According to r2SCAN+rVV10 on rescaled r2SCAN geometries, Ar trapped at a vacancy of Ti in TiSi2 (Cmcm) (Ar next to 10 Si and 2 Ti) (remark: not checked against measurements; the lowest interstitial has a host atom off its site, which may take a high barrier to reach; the small cell strains the interstitial, raising its energy) has an interstitial Ar–vacancy binding energy without zero-point correction (positive = attractive) of 4.28 eV and a vacancy trap binding energy for the argon interstitial (attraction positive, r2SCAN ZPVE included) of 4.28 eV.